Calculated properties

r2SCAN meta-GGA run on a-InGaZnO4 (low density, 4.75 g/cc), In atom (bonded to 5 O; 3.30 Å from the defect) at an O vacancy holding two H (charge 0; as two H on metals; the missing O was bonded to 2 In, 1 Ga and 1 Zn; nearest metals Zn at 2.0 Å, Ga at 2.4 Å, In at 2.5 Å, In at 2.5 Å and Ga at 3.3 Å) (remark: such values missed their lab check, which had only other elements; a learned potential made the glass) finished: ¹¹⁵In nuclear quadrupole coupling constant (C_Q) = 204 MHz, EFG asymmetry parameter η = 0.75
LAK on r2SCAN geometries run on amorphous oxide of Ga and Zn in the atomic ratio 2:1, O atom (bonded to 2 Ga and 1 Zn; 2.89 Å from the defect) at interstitial H (charge -1; as H on metal; nearest metals Ga at 1.6 Å, Ga at 2.1 Å, Ga at 2.9 Å, Zn at 3.1 Å and Zn at 3.2 Å) (remark: such values missed their lab check; a learned potential made the glass; usually not the lowest form at this charge; includes a lasting rearrangement of the glass; the sign means little, as η is near 1) finished: nuclear quadrupole coupling constant C_Q of ¹⁷O = -4.01 MHz
TASK run on ordinary bond between two C atoms close to where SiO2 meets the polar faces of 4H-SiC (interface model 4), 1.1 Å into the 4H-SiC from interface 1, the Si face, (0001), of 4H-SiC against SiO2, at a site bonded to 1 C + 3 Si (remark: one site in one model; the same calculation in HSE06 missed its lab check) finished: disproportionation energy U_eff for 2 D^q → D^(q+1) + D^(q−1), q = -1 = -0.57 eV
RPBE//rev-vdW-DF2 run on reaction Ni(iPr-dad)2(g) + 4 SiH2I2(g) → NiSi2(s) + iPr-dad(g) + 2 SiI4(g) + CH3CHCH2(g) + CH2CCH2(g) + 2 HCN(g) + 6 H2(g), iPr-dad: 1,4-diisopropyl-1,4-diazabutadiene (remark: this method missed its lab check, putting depositions too far uphill) finished: reaction energy (electronic) = 3.68 eV, Gibbs reaction energy at 200 °C, all gases at 1 bar each = -2.58 eV, Gibbs reaction energy at 300 °C, all gases at 1 bar each = -3.69 eV, Gibbs reaction energy at 400 °C, all gases at 1 bar each = -4.80 eV
DFT (PBEsol) run on GaN (P63mc), wurtzite structure, in uniaxial strain normal to (11-20), lateral lattice held finished: σ_true at 18% tensile strain = 36.9 GPa, σ_true at 21% tensile strain = 38.5 GPa, σ_true at 24% tensile strain = 39.2 GPa, σ_true at 27% tensile strain = 39.0 GPa, σ_true at 30% tensile strain = 38.1 GPa
HSE06 hybrid DFT run on N on O's site in amorphous Ga2O3, at an O site originally bonded to Ga at 1.86 Å, Ga at 1.86 Å, Ga at 1.91 Å, Fermi level at the conduction band minimum, against ½N2 and ½O2 (remark: a learned potential made the glass; not checked against measurements, and a related check on crystals missed; one site in one model; includes a lasting rearrangement of the glass) finished: charged-state formation energy (q = +1) = 5.51 eV
harmonic transition-state theory on optB88-vdW//rev-vdW-DF2 run on Al(N(CH3)3)(ads) → Al(ads) + N(CH3)3(ads) on Ni(111) (remark: the same calculation in rev-vdW-DF2 missed its lab check on barriers) finished: log10(kf/s⁻¹) at 200 °C = 4.3, log10(kf/s⁻¹) at 300 °C = 5.9, log10(kf/s⁻¹) at 400 °C = 7.0, log10 of the reverse rate constant in s⁻¹ at 300 °C, per site at unit coverages = 8.4
rev-vdW-DF2 run on reaction Sc(MeCp)3* + H* → Sc(MeCp)2* + MeCpH* on Al/Sc-terminated Al3Sc(111), MeCpH: 1-methylcyclopentadiene (remark: this method puts whole depositions too far uphill) finished: energy change of the surface reaction, each species adsorbed on its own = 0.02 eV
B3LYP-D4/C-PCM run on fourth intermediate in the aqueous oxidation of the Ge-Si bond of Ge(OH)3-SiH3 (a cluster model of SiGe) by H2O2, 3 further explicit waters, etchant at 1 mol/L, multistep oxidation; at this point: with the bond broken and nothing in its place finished: internuclear distance of the scissile Ge–Si bond to the leaving group = 5.451 angstrom
ωB97M-V without VV10//ωB97X-D3(BJ) run on gaseous GeF4(OMe2), name: (dimethyl ether)tetrafluorogermanium finished: dipole moment = 5.63 D
rev-vdW-DF2//r2SCAN+rVV10 run on H-covered Si(001)-2×1, with one Ge atom just under the site, reaction H* + H* → H2(g) (recombinative desorption) at neighbouring atoms of two dimers in one row (Si-H and Si-H), 2.36 nm² cell (remark: r2SCAN+rVV10 missed its lab check on barriers) finished: barrier height = 2.08 eV, reverse reaction barrier relative to the adsorbed product state = -0.09 eV, Ea,overall incl. desorption (largest energy increase from any state to a later one) = 2.25 eV
r2SCAN meta-GGA run on monoclinic HfO2 (P21/c), Mg on Hf's site next to interstitial Cu, in its lowest form at each charge (remark: not checked against measurements) finished: Ω_rel for q = -1 with EF at the valence-band maximum = 5.9 Å³, V_rel (q = -1, EF = CBM) = 5.1 Å³, change in formation energy per unit tensile biaxial strain in the (001) plane for charge state -1 with the Fermi level at the valence band maximum = -67 meV/%, linear coefficient of E_f(ε) for uniaxial stress in the [100] direction, ε > 0 in tension, charge state -1, εF at the VBM = -77 meV/%
RPBE on r2SCAN+rVV10 geometries run on a shorted capacitor of polar (Pca21) Hf0.5Zr0.5O2 (001) between W(110) electrodes, 8 cation planes thick, ordered alloy, bcc W strained to fit the film, abrupt single-domain model, polarization counted from cubic fluorite, with W in place of all the outermost cations and 1 O added for each outermost cation at its top interface, polarized away from the top interface (remark: the same calculation in HSE06 missed its lab check; the film became distorted at an interface) finished: EC − EF at the interface that the polarisation points away from = 2.04 eV, n-type Schottky barrier with polarisation pointing towards the interface = 1.80 eV, EF − EV at the interface that the polarisation points away from = 2.16 eV, depth of the valence-band maximum below the electrode Fermi level (P toward the interface) = 2.39 eV
PBEsol ΔSCF on r2SCAN+rVV10 geometries run on O(2×1)/Mo(110) with threefold-hollow adsorption at θ_O = 0.5, Si atom (in SiH3; bonded to 3 H, and to O of the surface) of reacted SiH4 (split into SiH3 (on O) and H (on Mo)), 0.89 nm⁻² coverage (remark: its lab check passed, but had no case like this; other products may be lower) finished: binding energy of the Si 2p3/2 photoemission line (zero at the Fermi level, calibrated using one measured line) = 101.22 eV
r2SCAN ΔSCF on HSE06 geometries run on SiO2 on the polar faces of GaN, O atom (bonded to 1 Si at 1.58 Å and 1 Ga at 1.81 Å with an angle of 133°; 2.9 Å from the defect's centre; 3.2 Å into the amorphous SiO2 from the interface at the N face (000-1) of GaN) at interstitial H (charge -1; 4.0 Å into the amorphous SiO2 from the interface at the N face (000-1) of GaN) in a stack (remark: atoms' shifts narrowly missed their lab check; one small model of the interface; atoms move off their sites; not converged with the cell's size) finished: core-level shift (CLS) of O 1s from its mean binding energy inside the pristine (defect-free) amorphous SiO2 = -2.16 eV
transition-state theory on r2SCAN+rVV10 run on amorphous Si44O66 cell representing SiOₓ at x = 1.5, reaction Si-Si + HF → Si-F + H-Si of one molecule with one Si-Si bond, at one 2.34 Å bond picked as typical, with the attacked Si bonded to 2 O and 2 Si, and the leaving Si to 4 Si at angles of 96°, 97° and 104° to the bond (remark: not checked against measurements; the glass is a bond-switching model; other bonds change too; no tunnelling or back reaction) finished: log₁₀ A (pre-exponential factor A in s⁻¹, with zero-point correction, 900 °C) = 14.1